Simulation summary

Crystal	Symmetry	System	Method	Remark	Electron affinity [eV]
monoclinic ZrPt₂S₆	C2/m	two-dimensional structure, 2 layers	r²SCAN+D3(BJ)+SOC	doubtful: the cells may differ in a second way, such as a distortion that only some of them made, so their differences needn't come from the stated change	4.9
radium oxide	-	thin film exposing the (112̄0) face, about 12 Å thick, with Ba for the outermost Ra	HSEsol+SOC	-	0.6
In2ZrI6	R-3	sheet, 1 layer	rVV10	-	4.3
antifluorite Mg2Ge	Fm-3m	(110) surface, 13.5 Å film	HSE06	-	3.3
NaCuZrTe3	Pnma	(001) surface, 10.8 Å film	HISS	-	4.0
hexagonal ordered CaZnSi₀.₅Ge₀.₅	P6̄m2	(112̄0) facet, 8.4 Å film	LDA	-	3.6
ZrTeS₄	-	substitutional Nb impurity at the Te site in a sheet, 1 in 6	HSE06	doubtful	4.9
rhombohedral ordered Cd₀.₂Zn₀.₈Se₀.₂Te₀.₈	R3m	(112̄0) facet, 8.6 Å film	TM	-	3.6
K2NiF4	I4/mmm	(001) surface, 13.0 Å film	r²SCAN+rVV10	not the ground state	1.8
Ca5MnP4	Cm	(010) surface, 4.0 Å film	HSE06	not the ground state	2.1
monoclinic Pb₅SnS₆	P2/m	(110) facet, 7.2 Å film	LDA	-	4.4
monoclinic LiVTiSe₄	Cm	(010) facet, 8.7 Å film	MS-PBEl	doubtful	5.0